Q: What does r²SCAN+U shifted to the HSE06 gap give for tetragonal Co1 Mg30 Nb1 O32 (P4/mmm)?
A: The refractive index for 589 nm light polarised normal to the c axis is 1.70 and the c-axis refractive index at 589 nm is 1.76.